monoclinic ordered CuIn$_{0.5}$Al$_{0.5}$O$_{2}$ [C2/m] was studied in SevenNet-0+D3(BJ) (machine-learned potential), where its ΔE$_{f}$ equals -1.60 eV per atom.
K2Cu2Cl3Br3 [Cm] was studied in LDA, where its ΔE$_{f}$ equals -1.41 eV per atom.
Within MACE-MPA-0 (machine-learned potential), monoclinic ordered Mg$_{0.25}$Hg$_{0.75}$Se [Pm] is found to have a ΔE$_{f}$ of -0.46 eV per atom.
cubic SnHfSrBaO$_{6}$ [F$\bar{4}$3m] was studied in PBE, where its ΔE$_{f}$ equals -2.81 eV per atom.
Within revPBE, tetragonal ordered PbS$_{0.2}$Te$_{0.8}$ [I4/mmm] (remark: doubtful: it includes the strain energy of another functional's geometry) is found to have a ΔE$_{f}$ of -0.46 eV per atom.
Within optB86b-vdW, C36 Co$_{2}$Ta (remark: doubtful: it includes the strain energy of another functional's geometry) is found to have a ΔE$_{f}$ of -0.25 eV per atom.
Within PBE, orthorhombic Al$_{4}$RhNi$_{2}$Co [Pmmm] is found to have a ΔE$_{f}$ of -0.73 eV per atom.
trigonal CuGaS$_{2}$ (copper gallium sulfide) [P3m1] was studied in PET-OMAD-S (machine-learned potential), where its ΔE$_{f}$ equals -0.52 eV per atom.